Calculated properties

the La-Co compound La2Co (C2/m, no. 12) was studied in r2SCAN, where its imaginary part of the interband dielectric function at 0.5 eV equals 54, its imaginary part of the interband dielectric function at 0.75 eV equals 51, its imaginary part of the interband dielectric function at 1 eV equals 37, its imaginary part of the interband dielectric function at 1.25 eV equals 31, its imaginary part of the interband dielectric function at 1.5 eV equals 27 and its imaginary part of the interband dielectric function at 2 eV equals 24.

strontium cobalt gallium oxide (Sr2CoGaO5) (Cmc2_1, no. 36) was studied in r2SCAN+U, where its splitting between the top valence band and the next same-spin band equals 0.00 eV.

Ta3O6N (Cm) was studied in GW (G₀W₀@r2SCAN), where its computed VBM–CBM gap equals 3.59 eV.

Within r2SCAN, the Ca-Pd-Zn compound CaPdZn3 (Cmcm, no. 63) is found to have a density of states at the Fermi energy of 0.48 per eV per atom.

La4Ge3S12 (R3c) was studied in r2SCAN, where its bulk modulus B equals 52 GPa.

Within r2SCAN+rVV10, the La-In-Bi compound La2In5Bi5 (C2/m, no. 12) is found to have a number of electrons in occupied 5p states per In atom of 1.7, a number of electrons in occupied 6s states per Bi atom of 1.7, a band center ε_6s − EF of occupied Bi states of -10.72 eV, a number of electrons in occupied 6p states per Bi atom of 3.2 and a band center ε_6p − EF of occupied Bi states of -2.45 eV.

the Ni-Ga-Sn compound Ni9GaSn2 (P4/mmm, no. 123) was studied in r2SCAN, where its mean net atomic charge of Ni from Bader analysis equals -0.18 e, its mean net atomic charge of Ga from Bader analysis equals 0.44 e and its mean net atomic charge of Sn from Bader analysis equals 0.58 e.

Within r2SCAN, yttrium ruthenium gallium germanide (Y3RuGa3Ge2) (P-62m, no. 189) is found to have a computed VBM–CBM gap of 0.00 eV.

Within r2SCAN, the Ca-Mg-Zn compound CaMgZn (P4/nmm, no. 129) is found to have a dNN(Mg–Zn) of 2.85 Å and a dNN(Ca–Zn) of 3.22 Å.

the Y-Sc-Al compound YScAl2 (P4/mmm, no. 123) was studied in r2SCAN, where its reflectivity at 450 nm equals 57 %, its reflectivity at 550 nm equals 61 %, its reflectivity at 633 nm equals 61 % and its reflectivity at 650 nm equals 62 %.

Within r2SCAN, titanium gallium antimonide (Ti6GaSb) (Amm2, no. 38) is found to have a Bader volume averaged over Ti sites of 14.1 Å^3, a Bader volume averaged over Ga sites of 23.3 Å^3 and a Bader volume averaged over Sb sites of 28.4 Å^3.

Within r2SCAN+rVV10, cesium potassium bromide (Cs2KBr3) (P-3m1, no. 164) is found to have a dNN(K–Br) of 3.33 Å and a dNN(Cs–Br) of 3.58 Å.